compound, system, functional, remark, electrostatic potential difference (vacuum above minus vacuum below) [mV]
AbA BcB-stacked Janus bilayer WSSe (Se-W-S/S-W-Se), "biaxially strained by -2%, stacking written from the bottom layer up, anion sites capitalized", HSE06-D3(BJ) on r2SCAN+rVV10 geometries, not checked against measurements, -52.2
a bilayer of PtSSe (Se-Pt-S from the bottom) on ZrS2 in AbC BaC stacking, "sites lettered from the bottom, anions in capitals, strained to a common lattice", HSE06-D3(BJ) on r2SCAN+rVV10 geometries, not checked against measurements, -859.4